Simulation summary

OFR2 predicts that cubic Cd1 O4 Pd3 (Pm$\bar{3}$n, no. 223) has an average DOS within approximately ±0.4 eV of the Fermi level of 0.200 states/eV per atom.

DFT-LDA gives orthorhombic ordered Zn$_{0.5}$Mg$_{0.5}$S$_{0.75}$Se$_{0.25}$ (Pmm2, no. 25) an E$_{form}$ of -1.1 eV/atom.